Calculated properties

Pb3STeSe [C2/m] | DFT (LDA) | calculated electronic band gap: 0.16 eV
IrRhCuSi [F-43m] | r2SCAN-L | density of states within about 0.2 eV of the Fermi energy: 0.353 states/eV per atom | average band velocity magnitude at EF: 6.076 10⁵ m/s
Li3BN2 (lithium boron nitride) [P42/mnm], at a pressure of 15 GPa | PET-OMat-S (machine-learned potential) | frequency of the lowest Γ-point optical mode (negative values denote imaginary frequencies): 85.29 cm⁻¹
half-Heusler TaRhSn | PET-OMAD-S (machine-learned potential) | polycrystalline longitudinal sound velocity: 4.820 km s⁻¹ | shear sound speed (polycrystalline): 2.515 km s⁻¹ | θD^el: 313.6 K
CoNi3Cu2Sn2 [Fmmm] | DFT-PBEsol (remark: without LO-TO splitting) | highest-frequency Γ mode without LO–TO splitting: 270 cm⁻¹
Mo3C [Immm] | DFT-HSE06 | calculated electronic band gap: 0.00 eV
Ba2ZnO2BrCl [Cm] | HISS+SOC | effective mass of electrons: 0.42 m_0
BaSc2As2 [I4/mmm] | r2SCAN+SOC | density of states within about 0.2 eV of the Fermi energy: 0.948 states/eV per atom
InSb2Se [P-1] | DFT-PBEsol | lattice parameter a: 4.124 Å | c-axis lattice parameter: 8.842 Å | density: 5.803 g/cm^3 | average nearest-neighbour interatomic distance: 2.756 Å
AlN (aluminum nitride) [P42/mnm] | PBEsol on HSE06 bands with spin–orbit coupling | basal-plane hole mobility at 300 K: 87.18 cm2/V·s | hole mobility parallel to c at T = 300 K: 34.90 cm2/V·s | μp (∥ stress, 300 K): 87.18 cm2/V·s | average hole mobility perpendicular to the stress at 300 K: 61.04 cm2/V·s; vs experiment: AlN (wurtzite, P63mc): hole mobility = 14 cm²/(V s) (300 K, intrinsic), hole mobility = 14 cm²/(V s) (highest value)
KPF6 [Fm-3m] | DFT-PBEsol | formation energy: -2.83 eV/atom; vs experiment: KPF6 (phase not stated): formation enthalpy = -2350.6 kJ/mol, or -3.0453 eV/atom
gray tin (tin), -1.2% (001) biaxial strain | DFT-PBEsol | density of states within about 0.2 eV of the Fermi energy: 0.066 states/eV per atom | strain-induced change in total energy: 2.237 meV per atom | average of the two in-plane principal stresses (tension taken as positive): -0.744 GPa
BiPO4 (bismuth phosphate) [Cmcm], at a pressure of 4 GPa | PBE0 | calculated lowest direct band-gap energy E_dir: 6.347 eV
InGa3AlP5 [Imm2] | DFT-PBEsol | hole eff. mass (directional harmonic avg.): 0.232 m_0 | arithmetic mean of the Voigt and Reuss shear moduli: 45.92 GPa | isotropic Young's modulus in the Voigt–Reuss–Hill (VRH) scheme: 115.9 GPa | isotropic Poisson ratio (VRH): 0.262 | Vickers hardness (empirical model): 6.933 GPa
Fe3MgSn2 [P6/mmm] | HSE12s | density of states within about 0.2 eV of the Fermi energy: 0.348 states/eV per atom | spin polarization near the Fermi level: -12.34 % | largest single-site spin moment (m_max): 3.287 Bohr magnetons
BaCaPtAl [R3m] | DFT-PBEsol | elastic stiffness coefficient c13: 12.60 GPa | elastic stiffness coefficient c33: 21.75 GPa | elastic stiffness coefficient c44: 4.75 GPa | direction-averaged ωp: 3.282 eV | bare in-plane plasma frequency ωp,ab: 3.576 eV | free-carrier plasma energy in the c direction: 2.597 eV